Calculated properties

## PtZr$_{3}$ (Pm$\bar{3}$n, cubic)
HSE03 results
remark: without LO-TO splitting
highest Γ-point phonon frequency: 234 cm-1